First-principles data

formula & functional & remark & edge-diffusion jump rate per path along the base of the step at 400 °C [s⁻¹] \\
\hline
a single Ti adatom at a B step (with a triangular microfacet) of Rh(111) & transition-state theory on PBEsol & the same calculation in r2SCAN+rVV10 missed its lab check on barriers; only a scale, as the barrier is under 3 kT & 9.4e+10 \\